| Compound | System | Theory | Remark | Result |
|---|---|---|---|---|
| hydroxylated m-HfO$_{2}$($\bar{1}$11) with terminal and bridging OH coverages of 2.3 and 2.3 nm⁻² | C atom (bonded to N and 3 C) of intact adsorbed tBuNH2, coverage 0.76 per nm² | r²SCAN on r²SCAN+rVV10 geometries | - | Bader charge of C (ground state) 0.38 e; Bader charge of C (with the core hole, counting its charge) -0.72 e; adsorbate's gain of Bader electrons with the core hole (which overstates the charge transfer) 0.12 |
| hydroxyl-terminated wurtzite ZnO(0001) with bridging OH at a surface density of 5.6 nm⁻² | C atom (bonded to O and 2 C) of intact adsorbed acetylacetone (enol), coverage 0.92 per nm² | r²SCAN on r²SCAN+rVV10 geometries | the slab has an unscreened polarization field; at best metastable, as a reacted form is lower; a bond of the surface opens | Bader charge of C (ground state) 0.70 e |
| bare Rh(111) slab | C atom (bonded to 3 H and C) of intact adsorbed HNEtMe, coverage 1.01 per nm² | r²SCAN on r²SCAN+rVV10 geometries | - | Bader charge of C (ground state) 0.02 e; Bader charge of C (with the core hole, counting its charge) -1.12 e; adsorbate's gain of Bader electrons with the core hole (which overstates the charge transfer) 0.36 |
| amorphous InGaZnO$_{4}$ surface with OH at an areal density of 6.9 nm⁻² | C atom (in C2H7NSi; bonded to 3 H and N; one of 2 alike) of the adsorbed product of the step O-H* + O-SiH(NMe2)2* → (O)2SiH(NMe2)* + HNMe2 (earlier: SiH(NMe2)3 binds at O-H and loses NMe2 as HNMe2), coverage 0.86 per nm² | r²SCAN on r²SCAN+rVV10 geometries | one small patch, and a learned potential made the glass; the surface is metastable, as it has a lower form; the product may have lower forms | Bader charge of C (ground state) 0.33 e; Bader charge of C (with the core hole, counting its charge) -0.76 e; adsorbate's gain of Bader electrons with the core hole (which overstates the charge transfer) 0.12; range of the initial-state C 1s shifts over the like atoms (highest less lowest) 0.13 eV |
| Si0.5Ge0.5(100)-(2×1), with one Cl on each dimer atom | C atom (bonded to H and 2 C; one of 3 alike) of intact adsorbed pyridine, coverage 0.82 per nm² | r²SCAN on r²SCAN+rVV10 geometries | one random arrangement of the alloy; a bond of the surface opens | Bader charge of C (ground state) 0.13 e; range of the initial-state C 1s shifts over the like atoms (highest less lowest) 0.34 eV |
| α-cristobalite SiO$_{2}$ (101) with silanol number α$_{OH}$ = 4.9 nm⁻² (single silanols) | C atom (in a molecule with no bond to the surface; bonded to 3 H and C) of intact adsorbed HNEtMe, coverage 0.61 per nm² | r²SCAN on r²SCAN+rVV10 geometries | at best metastable, as a reacted form is lower | Bader charge of C (ground state) 0.01 e; Bader charge of C (with the core hole, counting its charge) -1.12 e; adsorbate's gain of Bader electrons with the core hole (which overstates the charge transfer) 0.06 |
| bare monoclinic ZrO2(-111) | C atom (in C12H29N3Ta; bonded to 2 H, N and C; one of 4 alike) of reacted Ta(NtBu)(NEt2)3 (split into C12H29N3Ta (on O and Zr) and C4H10N (on Zr)), coverage 0.56 per nm² | r²SCAN on r²SCAN+rVV10 geometries | other products may be lower | Bader charge of C (ground state) 0.37 e; Bader charge of C (with the core hole, counting its charge) -0.74 e; adsorbate's gain of Bader electrons with the core hole (which overstates the charge transfer) 0.16; range of the initial-state C 1s shifts over the like atoms (highest less lowest) 0.18 eV |
| bare Mo(110) | C atom (in C3H11AlN; bonded to 3 H and N; one of 3 alike) of reacted AlH3(NMe3) (split into C3H11AlN (on Mo) and H (on Mo)), coverage 0.89 per nm² | r²SCAN on r²SCAN+rVV10 geometries | other products may be lower | Bader charge of C (ground state) 0.27 e; range of the initial-state C 1s shifts over the like atoms (highest less lowest) 0.05 eV |
| Ru(0001) with 1 ML of H in fcc sites | C atom (in a molecule with no bond to the surface; bonded to H, 2 C and Hf; one of 5 alike) of intact adsorbed HfCp(NMe2)3, coverage 0.99 per nm² | r²SCAN on r²SCAN+rVV10 geometries | at best metastable, as a reacted form is lower | Bader charge of C (ground state) -0.21 e; range of the initial-state C 1s shifts over the like atoms (highest less lowest) 0.15 eV |
| bare hexagonal La$_{2}$O$_{3}$(0001) surface | C atom (bonded to 3 H and N; one of 4 alike) of intact adsorbed SiMe2(NMe2)2, coverage 0.83 per nm² | r²SCAN on r²SCAN+rVV10 geometries | - | Bader charge of C (ground state) 0.35 e; range of the initial-state C 1s shifts over the like atoms (highest less lowest) 0.10 eV |
| bare bixbyite In2O3(111) | C atom (bonded to O and 2 C, and to O of the surface) of intact adsorbed acetylacetone (enol), coverage 0.56 per nm² | r²SCAN on r²SCAN+rVV10 geometries | at best metastable, as a reacted form is lower | Bader charge of C (ground state) 0.90 e; Bader charge of C (with the core hole, counting its charge) -0.16 e; adsorbate's gain of Bader electrons with the core hole (which overstates the charge transfer) 0.63 |
| bare β-Si3N4(0001) | C atom (bonded to H and 2 C, and to Si of the surface) of intact adsorbed HfCp(NMe2)3, coverage 0.67 per nm² | r²SCAN on r²SCAN+rVV10 geometries | the surface is metastable, as it has a lower form; partly dissociated, with a bond stretched by over 18%; at best metastable, as a reacted form is lower | Bader charge of C (ground state) -0.62 e; Bader charge of C (with the core hole, counting its charge) -1.40 e; adsorbate's gain of Bader electrons with the core hole (which overstates the charge transfer) 0.26 |